Computed values

formula & case & theory & shortest bond from adsorbate Mo to surface Pt [Å] \\
\hline
Pt(111) with adsorbed MoCl$_5$ and no other surface species or termination layer & non-dissociative adsorption, θ = 0.94 nm⁻² & rev-vdW-DF2 & 2.46 \\